DFT results

Compound & Space group & Case & Method & Result \\
\hline
monoclinic Zn3In2GeO8 & Cm, No. 8 & - & mBJ & computed energy gap 2.50 eV \\
PbO (lead(II) oxide) & - & 2D sheet, uniaxially strained in-plane by -1.5%, normal to a shortest lattice vector & HSE06@PBE & computed Eg (direct) 3.538 eV \\
L12 Cu3Ag & Pm-3m, No. 221 & under biaxial strain of -2% in the (001) plane & r2SCAN meta-GGA & DOS near EF (about ±0.2 eV) 0.264 states/eV per atom; energy relative to the unstrained structure 6.113 meV per atom; mean biaxial stress (tension positive) -3.467 GPa \\
trigonal InBSb2 & P3m1, No. 156 & - & DFT-LDA & E_f 0.45 eV atom⁻¹ \\
monoclinic Ga2Al2SiO8 & Cm, No. 8 & under biaxial strain of +1.5% in the (001) plane & DFT-LDA & computed Eg (direct) 3.140 eV \\
tetragonal Th2PO2I & P4mm, No. 99 & - & DFT (PBEsol) & mean atomic volume 21.0 Å^3/atom \\
Ti & Im-3m & - & DFT-LDA & DOS near EF (about ±0.2 eV) 2.145 states/eV per atom; average Fermi velocity 3.107 10⁵ m/s \\
rhombohedral Ru3Co3Ni & R3m, No. 160 & +1.5% strain applied along the [0001] axis & MACE-MPA-0 (machine-learned potential) & mean atomic volume 12.6 Å^3/atom \\
Pb4SeS3 & Pm-3m & +1.2% biaxial strain in the (001) plane & DFT (PBE) & ρ 7.316 g/cc; average nearest-neighbor distance ⟨dNN⟩ 3.024 Å; shortest Se–X distance (X in the first shell) 3.024 Å; maximum first-shell bond length around selenium 3.069 Å; out-of-plane strain normal to (001) -0.260 % \\
TiCo2Al2 & I4/mmm & -1% biaxial strain in the (001) plane & PET-OMat-S (machine-learned potential) & mean atomic volume 13.3 Å^3/atom \\
tetragonal Sr2HfRuO6 & P4/mbm, No. 127 & - & SevenNet-0 (machine-learned potential) & mean atomic volume 13.2 Å^3/atom \\
trigonal HfSnS4 & P-3m1, No. 164 & - & HSEsol & computed energy gap 1.64 eV \\